Computed values

| Crystal | Symmetry | Case | Theory | Result |
|---|---|---|---|---|
| Y4AsSe3 | Cmmm | S substituting for Se (site 1 of 2), 1 in 12 | r2SCAN | substitution energy -0.31 eV |
| LuCuO2 | P63/mmc, hexagonal | neutral copper-on-lutetium antisite defect (Cu_Lu), 32-atom supercell | r2SCAN+D3(BJ)-ATM | net spin moment of the cell 2 μB; largest spin moment on one atom 0.799 μB |